Calculated properties

Task: estimate the r²SCAN+rVV10 result for Al,Sc-codoped polar orthorhombic (Pca2_1) Hf₀.₅Zr₀.₅O₂ with Al on 3.12% and Sc on 3.12% of the cation sites and compensating vacancies on 1.56% of the O sites (zero stress, one Hf₁₅Zr₁₅AlScO₆₃ SQS supercell, coherent switching path through the t-phase) (remark: this method missed its lab check; real films switch at far lower fields).
Answer: intrinsic coercive field for forward switching, from the steepest slope of the energy path 10.4 MV/cm and intrinsic E_c from the steepest slope of the path (backward) 9.1 MV/cm

Q: What does r²SCAN+rVV10 give for polar orthorhombic (Pca21) Hf0.25Zr0.75O2 with Sc on 12.5% of the cation sites and compensating vacancies on 3.12% of the O sites (stress-free, one quasi-random Zr21Hf7Sc4O62 cell, uniform polarization reversal with the polar and spacer layers swapping roles) (remark: this method missed its lab check; real films switch at far lower fields)?
A: The intrinsic coercive field for forward switching, from the steepest slope of the energy path is 8.6 MV/cm and the intrinsic E_c from the steepest slope of the path (backward) is 3.9 MV/cm.

Q: What does r²SCAN+rVV10 give for polar orthorhombic (Pca21) ZrO2 with uncompensated vacancies on 1.56% of the O sites ((001) film at -2% biaxial strain, Zr32O63 cell, uniform polarization reversal through the tetragonal structure) (remark: this method missed its lab check; real films switch at far lower fields)?
A: The intrinsic coercive field for forward switching, from the steepest slope of the energy path is 11.4 MV/cm and the intrinsic E_c from the steepest slope of the path (backward) is 11.4 MV/cm.

Q: What does DFT-LDA give for polar orthorhombic (Pca21) Hf₀.₂₅Zr₀.₇₅O₂ with Sr on 3.12% of the cation sites and compensating vacancies on 1.56% of the O sites (zero stress, one Zr₂₄Hf₇SrO₆₃ SQS supercell, coherent switching path through the t-phase) (remark: the same calculation in r2SCAN+rVV10 missed its lab check; real films switch at far lower fields)?
A: The intrinsic coercive field for forward switching, from the steepest slope of the energy path is 8.9 MV/cm and the intrinsic E_c from the steepest slope of the path (backward) is 5.6 MV/cm.

Q: What does DFT (PBEsol) give for Pca2₁ ZrO₂ with Ba on 3.12% and Nb on 6.25% of the cation sites (zero stress, one Zr₂₉Nb₂BaO₆₄ SQS supercell, coherent switching path through the t-phase) (remark: the same calculation in r2SCAN+rVV10 missed its lab check; real films switch at far lower fields)?
A: The intrinsic coercive field for forward switching, from the steepest slope of the energy path is 10.8 MV/cm and the intrinsic E_c from the steepest slope of the path (backward) is 9.5 MV/cm.

Task: estimate the r2SCAN meta-GGA result for polar orthorhombic (Pca21) HfO2 with Ce on 12.5% of the cation sites ((111) film at 0% biaxial strain, one quasi-random Hf28Ce4O64 cell, uniform polarization reversal through the tetragonal structure) (remark: the same calculation in r2SCAN+rVV10 missed its lab check; real films switch at far lower fields).
Answer: intrinsic coercive field for forward switching, from the steepest slope of the energy path 14.8 MV/cm and intrinsic E_c from the steepest slope of the path (backward) 14.0 MV/cm

Task: estimate the DFT (PBEsol) result for polar orthorhombic (Pca21) Hf₀.₅Zr₀.₅O₂ with Ga on 12.5% of the cation sites and compensating vacancies on 3.12% of the O sites ((001) film, -2% biaxial strain, Hf₁₄Zr₁₄Ga₄O₆₂ SQS cell, homogeneous polarization switching with polar and spacer layers interchanged) (remark: the same calculation in r2SCAN+rVV10 missed its lab check; real films switch at far lower fields).
Answer: intrinsic coercive field for forward switching, from the steepest slope of the energy path 9.0 MV/cm and intrinsic E_c from the steepest slope of the path (backward) 18.5 MV/cm

Q: What does r2SCAN meta-GGA give for polar orthorhombic (Pca21) ZrO₂ with La on 6.25% of the cation sites and compensating vacancies on 1.56% of the O sites ((001) film, 0% biaxial strain, Zr₃₀La₂O₆₃ SQS cell, homogeneous polarization switching via Pbcm with O crossing the cation planes) (remark: the same calculation in r2SCAN+rVV10 missed its lab check; real films switch at far lower fields)?
A: The intrinsic coercive field for forward switching, from the steepest slope of the energy path is 15.0 MV/cm and the intrinsic E_c from the steepest slope of the path (backward) is 14.7 MV/cm.

Task: estimate the DFT-LDA result for Pca2₁ ZrO₂ with La on 6.25% and W on 3.12% of the cation sites (stress-free boundary conditions, one quasirandom Zr₂₉La₂WO₆₄ simulation cell, whole-cell polarization switching that swaps polar and spacer layers) (remark: the same calculation in r2SCAN+rVV10 missed its lab check; real films switch at far lower fields).
Answer: intrinsic coercive field for forward switching, from the steepest slope of the energy path 7.5 MV/cm and intrinsic E_c from the steepest slope of the path (backward) 7.7 MV/cm

Q: What does DFT (PBEsol) give for wurtzite GaN co-doped with Ca (8.33% of cation sites) and Nb (4.17% of cation sites) (unstressed, one Ga₄₂Ca₄Nb₂N₄₈ SQS, uniform polarity inversion across the flat-layer hexagonal state) (remark: the same calculation in r2SCAN+rVV10 missed its lab check; real films switch at far lower fields)?
A: The intrinsic coercive field for forward switching, from the steepest slope of the energy path is 31.1 MV/cm and the intrinsic E_c from the steepest slope of the path (backward) is 32.1 MV/cm.

Task: estimate the r2SCAN meta-GGA result for wurtzite ZnO with 25% Ca on the cation sublattice ((0001) layer under equibiaxial strain of +1%, one Zn₃₆Ca₁₂O₄₈ special quasi-random cell, domain-wall-free polarity inversion through the h-BN-like layered structure) (remark: the same calculation in r2SCAN+rVV10 missed its lab check; real films switch at far lower fields).
Answer: intrinsic coercive field for forward switching, from the steepest slope of the energy path 17.2 MV/cm and intrinsic E_c from the steepest slope of the path (backward) 17.1 MV/cm

Task: estimate the r2SCAN meta-GGA result for polar orthorhombic (Pca21) HfO₂ with Lu on 6.25% of the cation sites and compensating vacancies on 1.56% of the O sites ((001) film, -2% biaxial strain, Hf₃₀Lu₂O₆₃ SQS cell, homogeneous polarization switching with polar and spacer layers interchanged) (remark: the same calculation in r2SCAN+rVV10 missed its lab check; real films switch at far lower fields).
Answer: intrinsic coercive field for forward switching, from the steepest slope of the energy path 15.3 MV/cm and intrinsic E_c from the steepest slope of the path (backward) 13.3 MV/cm